Calculated properties

Silver replacing lithium (Ag_Li) in Li₂HfVO₄ (P4/mmm) (x_Ag = 25%) was studied in GGA-PBEsol, where its density of states N(E) averaged over approximately EF ± 0.4 eV equals 0.254 states/eV per atom, its degree of spin polarisation around EF equals 55.28 %, its total spin magnetic moment of the cell equals 4.357 μB and its largest single-site spin moment (m_max) equals 1.929 μB. Pt₃PdSi₂ (C222) was studied in revTPSS, where its density of states N(E) averaged over approximately EF ± 0.4 eV equals 0.309 states/eV per atom. Aluminum replacing silicon (Al_Si) in MnP-type nickel monosilicide (substituted fraction x = 1/16) was studied in r²SCAN, where its density of states N(E) averaged over approximately EF ± 0.4 eV equals 0.252 states/eV per atom. InAlNSb (P3m1) was studied in GGA-PBEsol, where its density of states N(E) averaged over approximately EF ± 0.4 eV equals 0.234 states/eV per atom. Within GGA-PBEsol, boron replacing germanium (B_Ge) (site 2 of 2) in SnGe₂WO₈ (Cmm2) (substituted fraction x = 1/4) is found to have a density of states N(E) averaged over approximately EF ± 0.4 eV of 0.222 states/eV per atom. Within DFT-LDA, D022 zirconium trialuminide is found to have a density of states N(E) averaged over approximately EF ± 0.4 eV of 0.358 states/eV per atom. Within r²SCAN, a neutral arsenic self-interstitial (Asᵢ) in Sb₂AsS₂ (C2/m) (supercell of 30 atoms) is found to have a density of states N(E) averaged over approximately EF ± 0.4 eV of 0.122 states/eV per atom. Niobium replacing zirconium (Nb_Zr) in HfZr₂AlC₄ (Pmmm) (x_Nb = 12.5%) was studied in r²SCAN, where its density of states N(E) averaged over approximately EF ± 0.4 eV equals 0.316 states/eV per atom. NbWHf2O8 (Pm) was studied in DFT-LDA, where its density of states N(E) averaged over approximately EF ± 0.4 eV equals 0.365 states/eV per atom. Chlorine replacing selenium (Cl_Se) (site 7 of 7) in Pt₅SSe₇Te₂ (Cm) (x_Cl = 14.3%) was studied in r²SCAN+rVV10, where its density of states N(E) averaged over approximately EF ± 0.4 eV equals 0.323 states/eV per atom. Within GGA-PBE, orthorhombic zirconium ruthenium phosphide is found to have a density of states N(E) averaged over approximately EF ± 0.4 eV of 0.546 states/eV per atom. Nb₂CSn MAX phase (P6₃/mmc) was studied in BLYP, where its density of states N(E) averaged over approximately EF ± 0.4 eV equals 0.499 states/eV per atom.